Calculated properties

Crystal; Symmetry; System; Theory; Remark; Result
In2Te5(II); -; -; rVV10; -; average layer-to-layer distance 6.760 angstrom
alpha-NiS; No. 194; -; DFT (r2SCAN); -; electronic DOS in a window of about ±0.2 eV centered on the Fermi energy 0.642 states/eV per atom
Au2AgCuIn2; No. 115; neutral Cu self-interstitial (Cu_i), relative to the pure elements, supercell of 24 atoms; hybrid DFT (HSE06); doubtful: it includes the strain energy of another functional's geometry; formation enthalpy -0.39 eV
LaBiO4; P21/c; S substituting for O (site 4 of 4), 1 in 16; PBEsol+D3(BJ); doubtful: it includes the strain energy of another functional's geometry; energy of substitution 2.21 eV
LaCoC; No. 131; -; PBEsol+DMFT; -; "largest long-lived d-shell local moment in the paramagnetic state 0.703 Bohr magnetons; largest instantaneous d-shell magnetic moment 1.549 Bohr magnetons"
Zr3GaN; No. 63; (110) facet, 9.7-Å-thick slab; MACE-MPA-0 (machine-learned potential); -; surface energy γ 1.89 J/m^2
CuPd4O8; No. 160; -; MACE-MPA-0 (machine-learned potential); -; bulk modulus B_0 106 GPa
Ga3Al3AsSb5; No. 6; neutral Sb vacancy (VSb) (site 5 of 5), 24-atom simulation cell; DFT-PBEsol; -; "average outward relaxation of the first-neighbor shell around the defect -0.267 angstrom; largest displacement of a host atom 0.589 angstrom"
BaGaAlSe4; No. 125; -; DFT-PBEsol; -; "elastic tensor component C44 15.65 GPa; largest normal-mode wavenumber at the simulation cell's Brillouin-zone center 388.6 1/cm; Voigt-Reuss-Hill Poisson ratio ν_VRH 0.268; polycrystalline P-wave velocity 3.364 km s⁻¹; transverse sound velocity v_t of the polycrystalline aggregate 1.893 km s⁻¹; Θ_D (elastic) 206.4 K"
La6In2C; No. 225; substitutional Cd on the In site (CdIn), on 1 of 8 sublattice sites; DFT-PBEsol; -; electronic DOS in a window of about ±0.4 eV centered on the Fermi energy 1.027 states/eV per atom
CoAlCl6; -; neutral Co vacancy in a sheet, 32-atom cell; HISS; -; E_vac − E_CBM 8.03 eV
Sc5Pt4Zn; No. 123; -; PET-OMat-S (machine-learned potential); -; "Hill shear modulus 40.59 GPa; modulus of elasticity (Hill average) 109.3 GPa; elastic tensor component C11 159.0 GPa; elastic tensor component C12 106.5 GPa; elastic tensor component C13 99.04 GPa; elastic tensor component C33 140.6 GPa"